Simulation summary

[r2SCAN] Al2O3/Mg3Ni interface (remark: a learned potential made the glass; this method failed a lab check: effective work function on HfO₂): effective work function = 3.332 eV
[r2SCAN] Al2O3/crystalline Zr3VN4 interface (remark: a learned potential made the glass; this method failed its lab check): effective work function = 3.228 eV
[r2SCAN] La3W on amorphous SiO2 (remark: a learned potential made the glass): effective work function = 3.098 eV, metal work function after separation from the dielectric = 2.688 eV
[r2SCAN] HfO2/crystalline Ru interface (remark: a learned potential made the glass; this method failed its lab check): effective work function = 4.438 eV
[r2SCAN] crystalline Ta3Lu on amorphous Al2O3 with 7 O/nm² between them (remark: a learned potential made the glass; this method failed its lab check): effective work function = 3.765 eV
[r2SCAN] Al2O3/largely disordered Sc3Ru interface (remark: a learned potential made the glass; this method failed its lab check): effective work function = 3.476 eV
[r2SCAN] HfO2/largely disordered LuTc interface, with 2 O/nm² at the interface (remark: a learned potential made the glass; this method failed its lab check): effective work function = 3.552 eV
[r2SCAN] ZrO2/Rh3Ir interface (remark: a learned potential made the glass; this method failed a lab check: effective work function on HfO₂): effective work function = 4.799 eV
[r2SCAN] ZrO2/In3Ni interface (remark: a learned potential made the glass; this method failed a lab check: effective work function on HfO₂): effective work function = 3.948 eV
[r2SCAN] ZrO2/Ta3Cr interface (remark: a learned potential made the glass; this method failed a lab check: effective work function on HfO₂): effective work function = 3.892 eV
[r2SCAN] Al2O3/crystalline IrTi interface, with 2 O/nm² at the interface (remark: a learned potential made the glass; this method failed its lab check): effective work function = 4.546 eV
[r2SCAN] HfO2/Ag3Ta interface (remark: a learned potential made the glass; this method failed a lab check: effective work function on HfO₂): effective work function = 3.894 eV
[r2SCAN] HfO2/TcTi interface (remark: a learned potential made the glass; this method failed a lab check: effective work function on HfO₂): effective work function = 3.853 eV
[r2SCAN] Al2O3/crystalline MoNb interface, with 7 O/nm² at the interface (remark: a learned potential made the glass; this method failed its lab check): effective work function = 4.683 eV
[r2SCAN] TiY on amorphous Al2O3 (remark: a learned potential made the glass; this method failed a lab check: effective work function on HfO₂): effective work function = 3.428 eV
[r2SCAN] crystalline Hf3MoN4 on amorphous HfO2 with 7 O/nm² between them (remark: a learned potential made the glass; this method failed its lab check): effective work function = 4.734 eV
[r2SCAN] HfO2/Hf3Sb interface (remark: a learned potential made the glass; this method failed a lab check: effective work function on HfO₂): effective work function = 3.412 eV
[r2SCAN] largely disordered Zn3Ta on amorphous ZrO2 with 4.5 O/nm² between them (remark: a learned potential made the glass; this method failed its lab check): effective work function = 3.986 eV
[r2SCAN] HfO2/Zr3Sr interface (remark: a learned potential made the glass; this method failed a lab check: effective work function on HfO₂): effective work function = 3.219 eV
[r2SCAN] HfO2/Os3Nb interface (remark: a learned potential made the glass; this method failed a lab check: effective work function on HfO₂): effective work function = 4.222 eV
[r2SCAN] crystalline IrW on amorphous HfO2 with 4.5 O/nm² between them (remark: a learned potential made the glass; this method failed its lab check): effective work function = 4.831 eV
[r2SCAN] HfO2/crystalline MoTi interface, with 4.5 O/nm² at the interface (remark: a learned potential made the glass; this method failed its lab check): effective work function = 3.742 eV
[r2SCAN] HfSiO4/crystalline Nb3Pt interface, with 4.5 O/nm² at the interface (remark: a learned potential made the glass; this method failed its lab check): effective work function = 4.295 eV
[r2SCAN] HfSiO4/largely disordered AlCu interface, with 4.5 O/nm² at the interface (remark: a learned potential made the glass; this method failed its lab check): effective work function = 3.893 eV